Computed values

crystal & symmetry & system & method & remark & result \\
\hline
Si0.5Ge0.5(100)-(2×1) with the dangling bond of every dimer atom saturated by one H & - & surface Ge atom (bonded to H and 2 Ge, and to Hf of the adsorbate; 0.2 Å above the adsorbate-free surface's top heavy atom) beside reacted Hf(OMe)4 (inserted into a surface Ge-Si bond), adsorbate coverage of 0.82 per nm² & HSE06 ΔSCF on r2SCAN+rVV10 geometries & its lab check passed, but had no case like this; one random arrangement of the alloy; a 3p hole stands in for the 3d one; other products may be lower & core-level Ge 3d5/2 binding energy (from the vacuum level of the adsorbate-free surface, calibrated to one measured line) 33.30 eV; core-level Ge 3d5/2 binding-energy shift (relative to the substrate's own line) -0.39 eV \\
gaseous trimethoxyphosphine (P(OMe)3) & - & C atom (bonded to 3 H and O; one of 3 alike), isolated-molecule calculation & r2SCAN+rVV10 & - & bond length C-H 1.09 Å; bond length C-O 1.43 Å \\
CH3CH2CH3* dissociation to CH3CH2CH2* + H* on the IrAl(110) surface exposing both Al and Ir & - & - & RPBE//rev-vdW-DF2 & not checked against measurements & reaction energy (each species adsorbed separately) 0.25 eV \\
clean Si(111)-2×2 with adatoms & - & band of the Si-H stretch of SiH bonded to four Si (one mode per cell) at the reacting site after the step SiH3CH3(g) → SiH2CH3* + H* (at an adatom and the nearest rest atom (bare Si and bare Si)), 1.5 nm² per periodic cell & rev-vdW-DF2 & not checked against measurements; the product may have lower forms & infrared intensity (per cell, field normal to the surface) 53 km/mol \\
gaseous SiMe3(nBu) & - & name: butyltrimethylsilane & ωB97X-D3(BJ) & - & Hirshfeld charge on the Si atom 0.38 e; Hirshfeld charge on each methyl ligand -0.10 e; Hirshfeld charge on the butyl ligand -0.09 e \\
an adatom of Ti on free-standing monolayer 1T-ZrSe2 & - & - & dielectric-dependent range-separated hybrid r2SCAN & a further charge may be stable & most stable charge with Fermi level in mid gap 1 e; highest stable charge 2 e; lowest stable charge -2 e \\
polar orthorhombic (Pca21) Hf0.5Zr0.5O2 with Al on 12.5% of the cation sites and Ta on 12.5% of the cation sites & - & mechanically free, single Hf12Zr12Al4Ta4O64 SQS, monodomain, long axis as 1, polarization as 3, sign of P taken from the fluorite reference & DFT-PBEsol & not checked against measurements; uncertain, as one strain is very soft; functionals disagree widely & piezoelectric constant d33 -14.9 pm/V \\
silicon dangling bond (three carbon neighbors) with added oxygen near the interface between SiO2 and the polar faces of 4H-SiC & - & 0.8 Å deep in 4H-SiC, interface 1, Si-face (0001) 4H-SiC/SiO2 & HISS & one site in one model; shallow levels aren't counted; a lower structure may be missing; the passivant also bonds to other atoms; the defect moves or rebonds away from this site & stable charge with the Fermi level at the VBM of 4H-SiC 1 e; stable charge with the Fermi level at the CBM of 4H-SiC -1 e \\
amorphous SiO2 with 4.1 OH/nm² & - & reaction ethanedithiol → C2H5S2* + H* (by S-H scission, opening one of the surface's Si-O bonds; ethanedithiol = 1,2-ethanedithiol), in-plane cell area 1.45 nm² & r2SCAN+rVV10 & one patch of a glass that a learned potential made; the slab has a lower form & length of the new H-O bond in the product 0.97 Å; length of the new S-Si bond in the product 2.11 Å \\
an adlayer of CH3 on Co/Si-terminated CoSi(100) & - & 1.17 nm² cell & rev-vdW-DF2 & not checked against measurements; the surface itself rearranges; at best metastable in rev-vdW-DF2 & mean adsorption energy per adsorbate (negative if bound) (13.7 per nm²) -1.08 eV \\
bond-breaking attack of aqueous OH⁻ on the Si–Cl bond of a Si(OSiH3)2(OH)-Cl cluster modeling a residual Cl impurity in SiO2 & - & microsolvated by 3 additional H2O, c(etchant) = 1 mol/L, direct path without an adduct & ωB97M-V/C-PCM//B3LYP-D4 & this method missed its lab check; the change with temperature is unreliable & log10 of the Eyring rate per bond in s⁻¹ (80 °C, 1 mol/L of etchant) 6.3 \\
silicon vacancy defect on the Si-terminated (111) surface of TiSi2 (Strukturbericht C54) & - & ideal cut, with a the shortest axis and c the longest & DFT-PBEsol & the same calculation in r2SCAN missed its lab check on pure metals' adatoms; another, rearranged cut of this plane is lower; the path runs obliquely to this direction & migration barrier (along [-110]) 1.31 eV; activation energy of diffusion, formation plus migration (along [-110], stoichiometric crystal at 300 °C) 1.86 eV; migration barrier (across [-110]) 1.31 eV; activation energy of diffusion, formation plus migration (across [-110], stoichiometric crystal at 300 °C) 1.86 eV \\
C & Fd-3m & Ge on C's site at the coherent twin boundary on (111), charge 0 & HSE06 on r2SCAN geometries & not checked against measurements & segregation energy (on the site nearest the fault plane, negative if bound) -0.303 eV \\
CuCl + SiH2 → Cu(SiH2Cl) (insertion, gas phase) & - & - & ωB97M-V//ωB97X-D3(BJ) & this method missed its lab check on transition metals' reaction enthalpies & reaction enthalpy at 298 K -246.3 kJ/mol; Gibbs energy of reaction at 100 °C and 1 bar -194.9 kJ/mol; Gibbs energy of reaction at 200 °C and 1 bar -181.0 kJ/mol; Gibbs energy of reaction at 300 °C and 1 bar -167.1 kJ/mol; Gibbs energy of reaction at 400 °C and 1 bar -153.3 kJ/mol \\
beta-Ga2O3 & - & carbon dopant on an oxygen site adjacent to a vacant oxygen site (C_O–Vac_O), charge -2, on the O site with 3 Ga at 1.84 to 1.94 Å and the O site with 4 Ga at 1.87 to 2.07 Å, atom: O with 4 Ga at 1.82 to 2.27 Å, 2.8 Å from the defect & r2SCAN ΔSCF & such values missed their lab check & core-level O 1s binding-energy shift (relative to the same site in the perfect crystal) -1.35 eV; core-level O 1s binding-energy shift (relative to the mean over O's sites in the perfect crystal) -1.25 eV; initial-state part of the O 1s shift (relative to the same site in the perfect crystal) -1.31 eV; final-state (screening) part of the O 1s shift (relative to the same site in the perfect crystal) -0.04 eV \\
SiHCl3* dissociation to SiCl3* + H* on the NiSi(111) surface exposing both Ni and Si & - & - & RPBE//rev-vdW-DF2 & not checked against measurements & reaction energy (each species adsorbed separately) -1.14 eV \\